| formula | case | method | remark | harmonic frequency [cm^-1] |
|---|---|---|---|---|
| amorphous SiO2 with 4.1 OH per nm² | band of the Si-O stretch of OH bonded to Hf and Si (one mode per cell) at the reacting site before the step O-H* + O-HfBr3* → (O)2HfBr2* + HBr (earlier: HfBr4 binds at O-H and loses Br as HBr), 1.5 nm² cell | r2SCAN+rVV10 | such values missed their lab check in r2SCAN+rVV10; one small patch, and a learned potential made the glass | 844 |